Q: What does DFT-r2SCAN give for Ni3PtTiSi3 (space group Cmm2)?
A: The V/N is 12.5 Å3/atom.

Q: What does HSEsol give for tetragonal Y3ScAl4 (space group P4/mmm, No. 123)?
A: The calculated band-gap energy is 0.00 eV.